Relaxed structures from a DFT study of these cases:
- C on O's site with added H near the interface of amorphous HfO2 on amorphous InGa3Zn2O8
- C on O's site near the interface of amorphous HfO2 on amorphous InGa3Zn2O8

They can include metastable forms and reference structures, such as a clean host or a free molecule. Learned potentials proposed many of the starting structures, and made any amorphous part.

A periodic cell (CGa30Hf40In10O159Zn20, charge +3, net moment 1 μB), relaxed in r2SCAN:
260
Lattice="11 0 0 0 11 0 0 0 25.96" pbc="T T T"
O 6.173 8.479 0.031
Ga 0.814 4.918 0.114
O 0.55 1.337 0.331
Ga 1.758 9.395 0.466
O 4.199 0.003 0.655
O 4.461 5.797 0.703
Zn 4.722 1.888 0.899
O 10.214 5.926 0.928
O 0.412 8.175 0.881
O 3.359 8.48 0.928
In 9.743 2.419 1.046
O 7.705 9.983 1.291
O 1.765 5.611 1.616
O 7.159 5.869 1.644
Zn 7.234 0.836 1.667
Zn 7.009 8.018 1.75
Zn 5.648 4.577 1.836
In 9.763 9.856 1.79
O 1.004 10.425 1.878
Ga 1.381 1.309 2.044
O 6.205 2.621 2.047
Ga 4.413 9.774 2.075
O 3.129 2.021 2.163
O 0.582 3.058 2.279
Ga 0.502 6.873 2.273
Zn 2.52 3.886 2.398
Ga 8.878 5.76 2.43
O 8.944 7.863 2.39
In 3.443 6.761 2.453
O 9.252 0.908 2.608
O 9.095 3.838 2.585
O 5.745 0.025 2.915
O 5.179 8.053 2.869
O 4.191 4.754 3.151
O 1.708 7.911 3.247
Zn 7.556 3.023 3.332
O 3.278 10.246 3.501
O 10.573 5.913 3.556
Ga 1.458 9.726 3.595
Zn 4.069 1.068 3.689
Ga 10.887 4.09 3.676
O 1.118 0.83 4.021
O 10.48 9.611 4.056
O 8.15 6.031 4.233
O 1.772 4.158 4.426
Ga 6.613 10.473 4.418
In 9.071 7.917 4.504
In 9.993 0.721 4.638
Ga 5.444 7.57 4.676
O 3.53 6.616 4.763
O 7.004 8.725 4.772
Ga 3.559 4.646 4.933
O 6.881 3.362 5.029
O 3.817 2.573 5.087
O 10.363 2.943 5.077
O 7.963 0.415 5.286
In 1.726 2.272 5.379
Ga 7.374 5.032 5.513
O 5.328 0.207 5.62
O 5.919 6.115 5.732
Zn 5.502 2.347 5.897
O 1.996 9.899 6.048
O 4.661 8.246 6.382
O 9.703 7.864 6.472
Ga 3.263 6.863 6.574
O 10.743 0.331 6.653
Ga 10.439 3.53 6.857
O 3.588 5.005 6.874
Zn 10.519 9.459 6.942
Ga 4.736 10.001 6.882
Ga 7.299 0.45 7.036
C 2.671 10.16 6.977
O 1.107 2.771 7.246
O 8.117 5.042 7.215
O 10.694 5.271 7.271
Zn 5.987 7.019 7.409
O 6.456 2.03 7.524
Ga 9.244 6.515 7.665
O 9.302 2.447 7.798
O 2.087 7.44 7.827
O 6.155 10.211 7.991
O 8.591 10.569 8.04
Ga 10.001 0.793 8.332
O 7.589 7.454 8.336
Zn 0.963 5.895 8.498
In 7.723 3.508 8.685
Ga 4.137 4.666 8.749
O 4.615 6.649 8.831
O 0.305 9.674 8.771
Zn 1.792 2.572 8.943
O 3.776 2.839 8.989
Ga 7.605 9.221 8.963
Ga 2.094 10.076 9.002
Zn 5.418 1.707 9.16
O 10.249 6.829 9.337
O 5.993 4.562 9.373
O 3.593 9.146 9.525
Ga 2.967 7.337 9.58
O 2.463 5.43 9.702
O 1.927 0.672 9.822
O 7.138 2 10.12
O 9.913 0.998 10.18
In 6.32 6.512 10.22
Ga 10.727 8.6 10.184
O 8.965 9.205 10.326
O 6.4 8.818 10.41
O 4.752 0.598 10.528
O 8.826 4.116 10.49
O 1.245 3.008 10.723
O 1.468 7.87 10.655
Ga 9.528 5.813 10.794
Ga 4.857 9.818 10.793
Ga 8.259 0.855 11.066
Zn 0.552 0.399 11.175
In 3.269 1.898 11.175
O 8.081 6.775 11.261
Ga 1.894 4.662 11.502
Zn 7.271 3.422 11.627
O 3.63 3.906 11.649
O 0.007 5.182 11.663
O 4.997 6.644 11.819
Ga 7.888 8.741 11.796
O 0.154 9.564 11.912
In 10.271 3.054 12.018
O 7.55 10.618 12.23
O 8.33 2.02 12.539
O 4.538 9.32 12.47
Ga 4.712 5.018 12.551
Ga 1.171 7.969 12.554
O 10.981 1.242 12.82
O 2.133 6.243 12.847
O 2.772 0.817 12.861
O 6.269 4.166 12.972
Zn 5.657 7.93 13.248
O 1.334 3.643 13.28
O 10.561 7.29 13.308
O 7.552 8.154 13.467
Zn 10.387 10.377 13.491
Zn 3.435 10.146 13.705
O 9.724 4.123 13.807
Hf 0.26 5.437 13.87
Hf 7.38 0.764 14.125
Hf 1.572 1.85 14.118
O 2.088 8.556 14.107
O 4.309 5.203 14.382
Zn 8.888 7.299 14.585
O 5.703 2.006 14.702
O 8.932 10.649 14.727
Hf 3.161 6.864 14.772
O 4.889 7.898 15.005
O 0.581 10.842 15.04
Hf 5.78 3.997 15.053
O 6.091 10.584 15.264
O 8.422 2.106 15.352
O 1.653 5.583 15.387
O 3.008 2.385 15.483
O 7.376 5.04 15.571
O 10.075 5.911 15.584
O 3.269 10.545 15.561
O 0.334 2.267 15.696
Hf 9.158 4.025 15.834
Hf 9.943 0.855 16.09
Hf 4.587 0.956 16.128
O 7.921 7.801 16.21
Hf 1.514 9.452 16.199
Hf 6.164 8.848 16.441
O 2.648 7.646 16.627
O 10.955 8.084 16.679
O 5.409 4.001 17.021
Hf 1.818 3.012 17.133
O 10.954 4.128 17.089
Hf 0.676 6.197 17.088
O 10.192 10.381 17.464
O 5.96 1.25 17.585
O 5.461 7.215 17.581
O 8.441 4.293 17.734
Hf 9.13 8.503 17.741
Hf 6.865 5.664 17.79
O 7.512 9.74 17.85
O 9.517 1.845 17.853
O 3.499 1.895 17.873
O 4.938 9.762 17.894
O 2.152 10.064 17.922
O 2.181 4.835 18.019
Hf 3.667 8.114 18.44
O 1.051 1.78 18.517
O 8.234 6.873 18.716
Hf 5.276 2.879 18.776
Hf 10.046 3.668 18.919
O 10.742 5.792 18.917
O 1.642 7.541 19.003
Hf 10.072 0.427 19.223
Hf 6.408 10.975 19.18
Hf 2.685 0.52 19.302
O 6.102 4.793 19.418
O 10.123 8.48 19.541
O 3.822 6.475 19.654
O 6.911 2.133 19.783
Hf 1.773 5.646 19.919
O 4.635 0.969 19.972
O 3.273 9.454 20.091
O 8.352 10.835 20.085
O 0.772 10.829 20.18
O 0.735 3.913 20.313
O 8.88 4.557 20.32
O 9.874 2.088 20.424
O 4.183 3.479 20.407
Hf 9.447 6.545 20.459
Hf 0.954 8.812 20.503
O 6.123 9.781 20.88
O 2.376 1.612 21.11
Hf 4.728 5.364 21.149
Hf 7.562 3.314 21.259
O 0.383 6.826 21.28
O 8.044 7.742 21.329
Hf 0.569 2.285 21.487
O 2.65 5.639 21.742
Hf 4.374 9.092 21.847
Hf 8.065 9.69 21.778
O 10.239 9.51 21.927
Hf 4.211 2.046 21.961
O 6.614 4.96 21.983
O 5.262 7.222 21.993
O 2.265 8.489 22.134
O 4.261 0.012 22.52
O 6.211 2.19 22.518
O 9.096 5.797 22.548
O 8.691 2.809 22.888
O 4.215 4.001 22.872
Hf 7.183 6.752 22.931
Hf 1.608 6.823 23.045
O 0.509 3.492 23.095
O 0.409 0.976 23.205
O 7.032 8.814 23.423
O 8.623 10.798 23.482
Hf 10.634 10.205 23.716
Hf 9.682 4.344 23.772
O 3.161 1.768 24.018
O 0.346 8.276 23.994
O 4.196 8.96 24.009
Hf 7.095 2.268 24.39
O 5.738 6.02 24.449
O 3.041 6.375 24.412
O 0.252 5.843 24.479
Hf 3.912 10.905 24.531
Hf 1.258 2.205 24.63
Hf 4.093 4.521 24.735
O 6.066 0.381 24.754
O 8.338 6.905 24.774
O 1.889 10.379 24.915
O 8.021 4.039 24.963
Hf 7.458 9.952 25.093
Hf 4.568 7.495 25.331
O 5.408 3.085 25.41
Hf 10.145 7.421 25.357
O 10.647 3.542 25.494
O 2.303 3.846 25.52
O 9.582 9.497 25.49
Zn 7.215 5.589 25.72
O 8.209 1.398 25.92

A periodic cell (CGa30Hf40In10O159Zn20, charge +4), relaxed in r2SCAN:
260
Lattice="11 0 0 0 11 0 0 0 25.96" pbc="T T T"
O 6.365 8.496 0.037
Ga 1.006 4.918 0.159
O 0.853 1.436 0.317
Ga 1.939 9.415 0.456
O 4.327 0.087 0.648
O 4.655 5.827 0.73
O 0.597 8.187 0.863
O 3.551 8.515 0.899
Zn 4.937 1.952 0.984
In 9.926 2.47 1.001
O 10.415 5.889 0.974
O 7.858 10.037 1.337
Zn 7.431 0.933 1.567
O 1.971 5.627 1.657
O 7.349 5.905 1.66
In 9.978 9.854 1.714
Zn 7.235 8.044 1.751
O 1.252 10.473 1.849
Ga 1.643 1.382 2.02
O 6.492 2.695 2.047
Zn 5.849 4.644 1.996
Ga 4.614 9.83 2.018
O 3.402 2.1 2.308
O 0.807 3.139 2.302
Ga 0.649 6.858 2.276
O 9.21 7.842 2.323
O 9.623 0.897 2.357
Ga 9.028 5.72 2.489
In 3.616 6.855 2.45
Zn 2.75 3.967 2.581
O 9.243 3.785 2.705
O 5.359 8.16 2.847
O 5.88 0.139 2.913
O 1.83 7.952 3.213
O 4.399 4.992 3.304
O 3.495 10.155 3.488
Zn 7.724 2.883 3.578
O 10.774 5.877 3.625
Ga 1.641 9.778 3.594
Zn 4.199 0.955 3.748
Ga 10.992 4.041 3.702
O 1.419 0.911 3.949
O 10.612 9.71 3.962
O 8.269 6.119 4.234
Ga 7.094 10.746 4.207
In 10.34 0.829 4.352
In 9.319 7.971 4.438
O 7.401 8.976 4.503
O 2.246 4.004 4.559
O 8.312 1.082 4.747
Ga 5.764 8.092 4.65
O 6.631 3.659 4.917
O 3.292 6.753 4.943
O 10.631 2.896 5.127
Ga 3.755 5.014 5.097
In 2.093 2.201 5.535
Ga 7.247 5.274 5.459
O 5.876 6.539 5.588
O 1.904 9.539 5.713
O 6.338 0.179 5.817
O 4.008 1.25 5.78
Ga 2.9 7.98 6.13
O 4.624 8.851 6.14
Zn 5.458 2.752 6.187
O 1.021 0.371 6.542
O 9.56 7.8 6.453
Ga 7.818 0.981 6.708
O 4.333 4.287 6.705
C 1.718 10.367 6.723
Ga 4.835 10.678 6.651
Ga 10.551 2.987 7.012
O 9.658 1.36 7.202
O 7.837 5.296 7.216
O 1.358 2.99 7.273
Zn 5.374 7.108 7.328
O 6.828 2.326 7.487
Zn 0.093 7.951 7.495
Ga 8.578 6.882 7.736
O 1.937 7.623 7.651
O 8.14 10.508 7.881
O 9.919 4.027 8.33
O 6.985 7.721 8.264
O 5.394 10.574 8.383
Ga 9.746 0.09 8.602
Ga 4.335 4.463 8.624
O 0.019 9.678 8.722
In 7.854 3.691 8.803
O 4.286 6.428 8.761
Ga 1.99 10.016 8.753
Ga 6.99 9.492 8.921
Zn 1.862 2.413 8.955
O 10.003 7.004 8.959
O 3.876 2.721 9.086
Zn 5.438 1.422 9.214
Zn 10.993 5.27 9.357
Ga 2.545 7.144 9.441
O 6.028 4.6 9.485
O 2.004 5.361 9.635
O 3.255 8.951 9.585
O 1.874 0.519 9.76
O 7.099 1.939 10.081
O 9.747 0.945 10.222
In 6.111 6.593 10.183
Ga 10.348 8.562 10.199
O 8.631 9.35 10.201
O 6.083 8.851 10.484
O 1.045 7.784 10.573
O 1.239 2.837 10.724
O 8.541 4.158 10.832
Ga 4.453 9.764 10.824
O 4.701 0.573 10.875
Ga 8.11 0.775 11.13
O 7.995 6.902 11.081
Zn 0.536 0.38 11.171
In 3.201 1.892 11.28
O 10.875 5.058 11.343
Ga 1.749 4.577 11.404
Zn 6.947 3.28 11.584
O 3.468 3.935 11.713
Ga 7.676 8.736 11.773
In 10.067 3 11.945
Ga 9.121 5.711 11.879
O 4.923 6.611 11.868
O 10.843 9.538 11.926
O 7.401 10.548 12.304
Ga 0.889 7.958 12.478
O 4.112 9.192 12.504
O 8.091 1.958 12.604
Ga 4.568 5.021 12.621
O 10.743 1.206 12.725
O 1.941 6.284 12.833
O 2.424 0.854 12.898
O 6.048 4.015 13.011
O 10.244 7.033 12.982
O 1.017 3.619 13.236
Zn 5.461 7.991 13.237
O 9.341 4.515 13.446
Zn 10.054 10.473 13.44
O 7.38 8.013 13.452
Zn 3.089 10.182 13.697
Hf 0.264 5.402 13.841
Hf 7.087 0.845 14.116
O 1.709 8.563 14.115
Hf 1.218 1.82 14.217
O 4.219 5.257 14.457
Zn 8.414 6.881 14.663
Hf 3.011 6.981 14.738
O 8.642 10.711 14.742
O 5.334 1.955 14.818
O 4.764 7.936 15.035
O 0.327 0.04 15.106
Hf 5.679 3.97 15.075
O 10.494 2.493 15.206
O 5.915 10.524 15.231
O 7.955 2.195 15.409
O 7.301 5.127 15.445
O 1.607 5.627 15.354
O 10.063 5.819 15.535
O 2.45 2.516 15.613
O 2.962 10.629 15.551
Hf 9.087 3.991 15.755
Hf 9.605 0.915 16.061
Hf 4.537 0.704 16.285
O 7.809 7.675 16.335
Hf 1.25 9.57 16.292
Hf 6.095 8.828 16.418
O 2.479 7.733 16.597
O 10.816 8.048 16.7
O 0.072 4.035 17.083
O 5.435 4.075 17.054
Hf 0.671 6.218 17.074
Hf 1.93 3.135 17.396
O 10.216 10.401 17.405
O 6.017 1.25 17.614
O 8.472 4.372 17.617
O 5.394 7.292 17.626
O 4.753 9.882 17.624
Hf 6.867 5.764 17.748
Hf 9.079 8.517 17.792
O 7.45 9.773 17.833
O 3.562 1.899 17.925
O 9.451 1.872 17.854
O 2.279 5.034 18.011
O 2.064 10.057 17.993
Hf 3.588 8.18 18.401
O 1.038 1.693 18.512
Hf 5.375 2.917 18.771
O 8.236 6.898 18.772
Hf 10.053 3.683 18.873
O 10.759 5.801 18.884
O 1.638 7.593 19.027
Hf 10.236 0.472 19.167
Hf 6.574 0.098 19.251
Hf 2.774 0.493 19.362
O 6.136 4.883 19.388
O 10.149 8.517 19.542
O 3.834 6.579 19.706
O 7.028 2.188 19.776
Hf 1.823 5.717 19.945
O 4.755 0.992 19.991
O 3.406 9.515 20.055
O 8.502 10.867 20.073
O 0.851 3.891 20.161
O 8.911 4.58 20.254
O 0.852 10.868 20.272
O 9.946 2.126 20.398
O 4.284 3.506 20.396
Hf 9.508 6.544 20.455
Hf 0.964 8.837 20.549
O 6.257 9.822 20.887
O 2.478 1.661 21.083
Hf 4.818 5.408 21.121
Hf 7.681 3.335 21.297
O 0.455 6.83 21.288
O 8.144 7.757 21.338
Hf 0.65 2.314 21.451
O 2.72 5.611 21.753
Hf 4.489 9.103 21.832
Hf 8.198 9.701 21.781
O 10.362 9.482 21.943
Hf 4.324 2.077 21.962
O 6.714 4.979 21.962
O 5.382 7.242 22.005
O 2.384 8.487 22.095
O 4.358 0.025 22.497
O 6.33 2.193 22.506
O 9.195 5.766 22.49
O 8.809 2.846 22.906
O 4.355 4.038 22.87
Hf 7.31 6.752 22.935
O 0.595 3.539 23.035
Hf 1.753 6.828 23.065
O 0.534 1.002 23.187
O 7.218 8.81 23.453
O 8.776 10.811 23.467
Hf 10.783 10.217 23.72
Hf 9.798 4.398 23.799
O 3.304 1.794 23.968
O 0.472 8.275 23.988
O 4.369 8.988 23.999
Hf 7.225 2.276 24.386
O 3.209 6.418 24.41
O 0.414 5.849 24.499
O 5.902 6.031 24.454
Hf 4.046 10.932 24.516
Hf 1.42 2.265 24.573
O 6.204 0.389 24.739
Hf 4.269 4.545 24.743
O 8.544 6.8 24.748
O 2.034 10.364 24.875
O 8.17 4.021 25.012
Hf 7.612 9.99 25.1
Hf 4.745 7.52 25.329
O 5.55 3.08 25.403
Hf 10.312 7.41 25.378
O 10.813 3.569 25.476
O 2.466 3.889 25.475
O 9.724 9.495 25.481
O 8.401 1.379 25.833
Zn 7.348 5.574 25.75

A periodic cell (CGa30Hf40In10O159Zn20, charge +4), relaxed in r2SCAN:
260
Lattice="11 0 0 0 11 0 0 0 25.96" pbc="T T T"
O 6.215 8.453 0.031
Ga 0.82 4.931 0.112
O 0.555 1.395 0.337
Ga 1.759 9.419 0.444
O 4.261 0.044 0.676
O 4.475 5.81 0.702
O 0.458 8.162 0.848
Zn 4.716 1.952 0.887
O 10.212 5.946 0.939
O 3.39 8.531 0.886
In 9.731 2.447 1.058
O 7.653 10.021 1.32
O 1.786 5.609 1.603
Zn 7.209 0.866 1.737
O 7.152 5.893 1.664
Zn 6.991 8.043 1.806
In 9.722 9.893 1.813
O 0.981 10.453 1.84
Zn 5.617 4.65 1.938
Ga 1.372 1.36 2.052
O 3.12 2.104 2.137
O 6.149 2.686 2.088
Ga 4.437 9.81 2.098
Ga 0.512 6.864 2.249
O 0.589 3.114 2.325
Ga 8.875 5.78 2.438
In 3.455 6.849 2.364
O 8.942 7.888 2.395
Zn 2.539 3.951 2.514
O 9.261 0.942 2.616
O 9.089 3.853 2.619
O 5.158 8.104 2.923
O 5.743 0.052 3.062
O 1.741 7.896 3.203
O 4.164 4.987 3.299
Zn 7.538 3.034 3.355
Ga 1.436 9.711 3.518
O 3.244 10.271 3.47
Zn 4.07 1.095 3.615
O 10.592 5.943 3.565
Ga 10.853 4.116 3.712
O 1.111 0.877 3.999
O 10.499 9.618 4.032
O 8.183 6.028 4.25
O 1.837 4.244 4.489
In 9.104 7.91 4.519
Ga 6.612 10.448 4.555
In 10.038 0.75 4.663
Ga 5.379 7.644 4.79
O 7.03 8.687 4.779
Ga 3.433 5.072 5.045
O 3.856 2.272 5.118
O 6.882 3.374 5.056
O 3.508 6.948 5.098
O 10.452 3.022 5.176
O 8.025 0.449 5.265
In 1.806 2.31 5.354
Ga 7.391 5.039 5.518
O 5.897 6.092 5.738
O 1.973 9.689 5.879
Zn 5.487 2.394 5.974
O 5.581 0.026 6.055
C 2.807 10.191 6.44
O 9.756 7.824 6.489
O 4.923 8.316 6.645
O 10.852 0.336 6.685
Ga 7.313 0.487 7.022
Ga 10.656 3.58 6.979
O 3.546 5.072 6.969
Ga 3.494 7.025 7.037
Zn 10.433 9.479 7.013
O 1.303 2.782 7.272
O 8.115 5.149 7.25
Zn 6.21 6.903 7.421
O 6.589 2.13 7.52
Ga 4.864 9.95 7.455
O 10.779 5.296 7.572
Ga 9.34 6.532 7.747
O 9.453 2.526 7.871
O 2.073 7.724 7.944
O 8.685 10.489 7.911
Ga 10.007 0.811 8.318
O 7.694 7.501 8.436
O 6.308 10.522 8.458
In 7.818 3.546 8.689
Ga 4.14 4.481 8.698
Zn 1.085 6.178 8.657
Zn 2.036 1.938 8.759
O 4.582 6.658 8.838
O 0.243 9.574 8.839
O 3.909 2.631 8.871
Ga 7.589 9.277 9.028
O 3.962 9.485 9.033
Zn 5.566 1.599 9.187
Ga 2.094 9.322 9.189
O 5.987 4.539 9.322
O 10.318 6.974 9.554
O 2.107 0.174 9.768
O 2.53 5.266 9.763
O 7.261 1.98 10.092
O 9.887 0.993 10.191
In 6.459 6.402 10.2
Ga 10.436 8.744 10.251
Ga 3.427 6.832 10.378
O 6.34 8.661 10.475
O 8.774 9.486 10.471
O 1.429 2.506 10.561
O 8.713 4.278 10.584
O 2.101 8.072 10.672
Ga 4.881 9.814 10.69
O 5.044 0.61 10.786
Zn 0.646 0.447 11.027
Ga 8.199 0.693 11.075
Ga 9.678 5.924 11.076
In 3.345 1.619 11.181
Ga 1.876 4.157 11.292
O 8.113 6.867 11.298
O 0.127 4.77 11.421
Zn 7.17 3.344 11.576
O 3.665 3.679 11.586
O 4.81 6.468 11.6
O 0.171 9.472 11.847
In 10.068 2.921 11.902
Ga 7.734 8.695 11.902
O 4.287 9.151 12.282
O 7.374 10.552 12.317
Ga 1.255 7.932 12.43
O 8.225 1.921 12.527
Ga 4.55 4.891 12.559
O 10.603 6.951 12.586
O 10.951 1.19 12.715
O 2.25 6.276 12.82
O 2.709 0.693 12.899
O 6.203 4.199 12.878
O 1.441 3.558 13.196
Zn 5.501 8.016 13.234
Zn 10.385 10.401 13.428
O 7.378 8.018 13.559
O 9.766 4.078 13.657
Hf 0.358 5.322 13.68
Zn 3.359 10.024 13.689
Hf 7.293 0.741 14.126
Hf 1.501 1.769 14.092
O 1.907 8.503 14.12
O 4.322 5.194 14.382
O 5.619 2.003 14.694
Zn 8.374 6.796 14.699
O 8.905 10.653 14.673
Hf 3.094 6.835 14.772
Hf 5.851 3.992 14.992
O 4.784 7.924 14.988
O 0.543 10.898 15.024
O 6.007 10.56 15.236
O 8.34 2.118 15.32
O 7.501 5.038 15.258
O 1.632 5.498 15.321
O 10.116 5.91 15.343
O 2.892 2.291 15.486
O 3.215 10.47 15.54
O 0.149 2.368 15.564
Hf 9.265 3.962 15.733
Hf 4.513 0.922 16.126
Hf 9.873 0.863 16.054
Hf 1.417 9.468 16.215
O 7.754 7.62 16.366
Hf 6.087 8.862 16.47
O 2.514 7.628 16.614
O 10.851 8.07 16.663
O 5.525 4.096 16.957
Hf 0.639 6.209 17.011
Hf 1.78 3.051 17.099
O 10.939 4.17 17.053
O 10.196 10.401 17.429
O 5.918 1.289 17.548
O 8.438 4.42 17.565
O 5.34 7.263 17.581
O 9.461 1.889 17.808
Hf 6.848 5.774 17.793
Hf 9.088 8.511 17.757
O 7.484 9.786 17.779
O 3.484 1.981 17.868
O 4.886 9.828 17.865
O 2.13 10.087 17.904
O 2.154 4.878 17.983
O 1.011 1.78 18.418
Hf 3.578 8.167 18.439
Hf 5.274 2.951 18.726
O 8.175 6.94 18.799
Hf 9.979 3.724 18.873
O 10.697 5.852 18.856
O 1.59 7.61 19.013
Hf 6.381 0.035 19.166
Hf 10.046 0.471 19.189
Hf 2.662 0.567 19.288
O 6.042 4.897 19.376
O 10.082 8.541 19.53
O 6.889 2.196 19.743
O 3.756 6.537 19.657
O 4.618 1 19.949
Hf 1.726 5.7 19.891
O 3.24 9.517 20.082
O 8.326 10.87 20.057
O 0.671 3.952 20.248
O 8.796 4.597 20.227
O 0.743 10.886 20.154
O 9.841 2.135 20.383
O 4.2 3.512 20.379
Hf 9.423 6.568 20.46
Hf 0.911 8.866 20.521
O 6.108 9.821 20.869
O 2.343 1.69 21.064
Hf 4.696 5.404 21.129
Hf 7.551 3.336 21.268
O 0.355 6.866 21.265
O 8.054 7.785 21.351
Hf 0.526 2.342 21.474
O 2.6 5.644 21.718
Hf 4.35 9.129 21.836
Hf 8.042 9.73 21.781
Hf 4.194 2.084 21.941
O 10.226 9.566 21.918
O 6.59 4.985 21.95
O 5.248 7.256 21.985
O 2.253 8.511 22.123
O 4.226 0.048 22.504
O 6.198 2.212 22.495
O 9.076 5.771 22.477
O 4.199 4.036 22.844
O 8.683 2.843 22.887
Hf 7.177 6.763 22.918
Hf 1.596 6.841 23.038
O 0.469 3.531 23.083
O 0.395 1.007 23.185
O 7.054 8.823 23.443
O 8.61 10.835 23.494
Hf 10.613 10.243 23.718
Hf 9.649 4.398 23.798
O 3.149 1.802 23.997
O 0.319 8.308 23.977
O 4.214 9.007 23.998
Hf 7.091 2.273 24.386
O 5.739 6.033 24.433
O 3.05 6.413 24.389
O 0.249 5.871 24.477
Hf 3.918 10.952 24.529
Hf 1.245 2.24 24.616
O 6.057 0.396 24.718
Hf 4.093 4.541 24.715
O 8.38 6.815 24.726
O 1.898 10.424 24.91
O 7.995 4.042 24.974
Hf 7.441 9.979 25.117
Hf 4.588 7.527 25.294
O 5.398 3.091 25.373
Hf 10.143 7.446 25.36
O 10.63 3.572 25.5
O 2.292 3.883 25.461
O 9.557 9.509 25.511
Zn 7.189 5.598 25.741
O 8.168 1.42 25.956
